First-principles data

Within r2SCAN+D3(BJ), P substituting for S (6-fold site) in ordered Rb<sub>0.5</sub>K<sub>0.5</sub>AuS [Amm2, #38] (1 in every 8 substituted) is found to have a net spin moment of the cell of 1 μB and a largest spin moment on one atom of 0.358 μB.
W substituting for Ca in cotunnite-type calcium difluoride (1 in every 8 substituted) was studied in DSH, where its computed gap between filled and empty levels equals 5.666 eV, its net spin moment of the cell equals 4 μB and its largest spin moment on one atom equals 3.113 μB.
CaIr4Zn8 [I4/mmm] was studied in TPSS, where its density of states within about 0.4 eV of the Fermi level equals 0.383 states/eV per atom.
Within TM, a slab cut parallel to the (10-10) plane of Au<sub>5</sub>Al (t<sub>film</sub> ≈ 13 Å, surface ∥ parent {11-20}_hex) is found to have a density of states within about 0.2 eV of the Fermi level of 0.332 states/eV per atom.
Within DFT-LDA, a (100) slab of Cs<sub>2</sub>Rb<sub>2</sub>OAt<sub>2</sub> [I4/mmm, #139] (14.2 Å thick) is found to have an ionization potential of 2.90 eV.
Ga substituting for Hg in TlHgAsS3 [Cmce] (1 in 4) was studied in HSE06 hybrid DFT, where its computed widest gap near the Fermi level equals 1.492 eV and its computed gap between filled and empty levels equals 0.000 eV.
A neutral Mo-on-Zn antisite defect in MoZn<sub>3</sub> [Pm-3m, #221] (supercell size: 32 atoms, chemical potential limit: Zn-rich) was studied in DFT (PBEsol), where its defect formation energy equals 1.67 eV.
Within HSE06 hybrid DFT, a neutral missing Ca atom in CaSb<sub>3</sub> [C2/m, #12] (supercell size: 32 atoms, chemical potential limit: Sb-rich) (remark: doubtful: it includes the strain energy of another functional's geometry) is found to have a defect formation energy of 1.21 eV.